DFT results

Formula; Space group; System; Method; Remark; Result
cubic TiAl3; -; biaxially strained by -0.5% in the (001) plane; r²SCAN; -; wavenumber of the lowest-lying optical phonon at the Brillouin zone centre (negative if imaginary) 271.4 cm^-1
rhombohedral intermetallic Sr2OsGa; R3m, rhombohedral; -; WC+SOC; doubtful; average Fermi velocity 3.318 10⁵ m/s
tetragonal intermetallic VCuAl2; P4/mmm, tetragonal; -; PET-MAD-S 1.6 (machine-learned potential); -; "elastic stiffness coefficient c44 109.3 GPa; Poisson's ratio (Hill) 0.218; polycrystalline longitudinal sound velocity 7.038 km s⁻¹; polycrystalline transverse sound velocity 4.228 km s⁻¹; Debye temperature ΘD from the average sound velocity 586.9 K"
Ba4SSe3; Pmmm; -; GGA-PBEsol; -; compression modulus 42 GPa
tetragonal scandium titanium aluminum nitride Sc2TiAlN; P4/mmm, tetragonal; -; v2-sregTM; -; density of states within about 0.2 eV of the Fermi energy 0.668 states/eV per atom
In2C3N6; C2/m; -; GW (G₀W₀@r2SCAN); -; computed minimum direct energy gap 2.978 eV
tetragonal manganese boride Mn2B; I4/mcm, tetragonal; at 8 GPa; HSE06; -; density of states within about 0.2 eV of the Fermi energy 0.446 states/eV per atom
tetragonal Zr2PdAuCu2In2; P-4m2, tetragonal; -; OFR2; -; volume per atom 17.2 Å³/atom
LuNa2GaS4; I-4; -; GGA-PBEsol; -; static k value 7.5
LaIn3; I4/mmm; -; LDA; -; "density of states within about 0.2 eV of the Fermi energy 0.704 states/eV per atom; average Fermi velocity 5.556 10⁵ m/s"
rhombohedral Ca2PBr; R-3m, rhombohedral; lattice fixed to that of Ca2PI; PET-OMAD-S (machine-learned potential); -; "elastic stiffness coefficient c44 7.71 GPa; Poisson's ratio (Hill) 0.265; polycrystalline longitudinal sound velocity 3.970 km s⁻¹; polycrystalline transverse sound velocity 2.246 km s⁻¹; Debye temperature ΘD from the average sound velocity 243.4 K"
rhombohedral vanadium tungsten nitride VW2N3; R32, rhombohedral; -; PET-MAD-S 1.6 (machine-learned potential); -; compression modulus 329 GPa